Simulation summary

With r²SCAN with HSE06 band edges, we obtain for a-HfO₂ with a Mo overlayer (remark: a learned potential made the glass; doubtful) a p-type Schottky barrier height of 3.884 eV.

With r²SCAN with hybrid band edges, we obtain for amorphous Si0.7Lu0.3O1.85 on 4H-SiC (remark: a learned potential made the glass) a valence band offset (VBO, barrier for holes from the semiconductor into the insulator) of 3.025 eV.

Calculations on a-ZrO₂ with a Hf₃Sb overlayer with r²SCAN with HSE06 band edges (remark: a learned potential made the glass; doubtful) yield a p-type Schottky barrier height of 4.211 eV.

With r²SCAN with HSE06 band edges, we obtain for Fe3Si on amorphous ZrO2 (remark: a learned potential made the glass; doubtful) a p-type Schottky barrier height of 3.644 eV.

With r²SCAN with HSE06 band edges, we obtain for a-ZrO₂ with a crystalline Ir₃Ta overlayer, with 2 O/nm² at the interface (remark: a learned potential made the glass; doubtful) a p-type Schottky barrier height of 2.996 eV.

Calculations on amorphous Mg0.6Si0.4O1.2N0.13 on 4H-SiC with r²SCAN with hybrid band edges (remark: a learned potential made the glass) yield a valence band offset (VBO, barrier for holes from the semiconductor into the insulator) of 1.77 eV.

With r²SCAN with HSE06 band edges, we obtain for a-HfO₂ with a crystalline NbN overlayer, with 7 O/nm² at the interface (remark: a learned potential made the glass; doubtful) a p-type Schottky barrier height of 2.716 eV.

With r²SCAN with HSE06 band edges, we obtain for crystalline Zr3Ti on amorphous HfO2 with 4.5 O/nm² between them (remark: a learned potential made the glass; doubtful) a p-type Schottky barrier height of 4.452 eV.